{"compound": "YScInN3", "space_group": "Pmmn", "system": "Pb substituting for In, 1 in 8", "method": "DFT (LDA)", "calculated max. energy gap near EF [eV]": 0.670, "calculated gap between the highest occupied and lowest unoccupied levels [eV]": 0.000}
{"compound": "Zn2MgS2Te(100) surface", "space_group": "Imm2", "system": "slab thickness = 10.0 Å", "method": "MS0", "conduction band minimum below the vacuum level [eV]": 3.21}
{"compound": "Ga2Au2Ba(100) surface", "space_group": "I4/mmm", "system": "slab thickness = 4.5 Å", "method": "DFT-HSE06", "calculated band gap Eg [eV]": 0.00}
{"compound": "Sn4GaAl3Te4", "space_group": "Pm", "method": "HSE06+D3(BJ)", "E_mix (ref. GaSnTe and AlSnTe, both R-3m) [meV/atom]": -1.205}